First-principles data

Within RPBE, the (001) surface of BaMnCuAs2 (I-4m2) is found to have an adsorption energy of O by RPBE of 0.171 eV, an adsorption energy of OOH by RPBE of 2.45 eV and an adsorption energy of O less that of OOH by RPBE of -2.28 eV.
the CoHf$_{2}$P (10$\bar{1}$) surface (P2$_{1}$/m) (NM calculation) was studied in DFT (r2SCAN), where its surface energy equals 1.78 J/m².
Within DFT (r2SCAN), the (331) surface of fcc Pr (Fm-3m) is found to have a surface energy of 0.90 J/m².
Co$_{4}$Fe$_{5}$Ge (R$\bar{3}$m) was studied in DFT (r2SCAN) (remark: 47% if the elements aren't told apart), where its share of the equilibrium shape on its main form of face equals 29 %.
Within r²SCAN+rVV10, the Zn$_{2}$GeO$_{4}$ (210) surface (Pnma) is found to have a semilocal electron affinity of 5.19 eV and a semilocal ionisation energy of 7.84 eV.
Within r²SCAN+D4, Th$_{2}$PI$_{2}$ (P$\bar{3}$m1) is found to have a volume of 33.4 Å³ per atom.
Within r²SCAN+rVV10, HfZr (P-6m2) is found to have a shear modulus of 53 GPa and a Young's modulus of 136 GPa.
Within DFT (r2SCAN), the AuFe$_{8}$Se$_{15}$ (101) surface (P1) is found to have a surface energy of 0.31 J/m².
Co5Fe3(PO4)6 (P-1) was studied in r²SCAN+U, where its volume equals 10.8 Å³ per atom.
Sn$_{4}$TiO$_{10}$ (P$\bar{1}$) was studied in the study of doping limits (r²SCAN, against HSE06's band edges), where its n-type doping limit below the conduction-band bottom equals -0.74 eV.
Tb$_{2}$BaO$_{4}$ (Pnma) was studied in DFT (r2SCAN), where its volume equals 15.8 Å³ per atom.
Ag$_{2}$GeO$_{3}$ (P2$_{1}$2$_{1}$2$_{1}$) was studied in DFT (r2SCAN), where its formation energy equals -0.98 eV per atom.